r2SCAN with the RPA's correction predicts that CsCl-type CaPd in Pm-3m has a mean energy of a set of vacancies with the RPA's correction of 1.40 eV.
the study of doping limits (r2SCAN, against HSE06's band edges) gives InNa2S4Sc in R-3m, rhombohedral a p-type doping limit above the valence-band top of 0.35 eV, a n-type doping limit below the conduction-band bottom of 0.32 eV and a higher doping limit of 0.35 eV.
DFT-r2SCAN gives IrPd2Al2Pb in I4/mmm a formation energy of -0.7 eV per atom.
DFT-r2SCAN predicts that the CuMg2NiZn2(1 1 0) surface in C2/m, monoclinic (remark: on (110), next to Mg and Zn) has a barrier to splitting gaseous H2 in r2SCAN of 0.37 eV, a transition-state energy for splitting H2 in r2SCAN of 0.37 eV and an energy of H2's fragments side by side in r2SCAN of -0.58 eV.
DFT-r2SCAN predicts that Zn2Sc3In5Sn2O18 in P3 (remark: without LO-TO splitting) has a highest zone-center phonon of 683 cm⁻¹.
r2SCANh gives Mg15N24PbSb8 in P1, triclinic a calculated band gap of 1.4 eV.
DFT-r2SCAN predicts that As4BaCsIr4 in P4/mmm, tetragonal has a volume of 23 Å³ per atom.
DFT-r2SCAN predicts that the (110) surface of Zn2TeO5 in Cmcm has a surface energy of 0.8 J/m².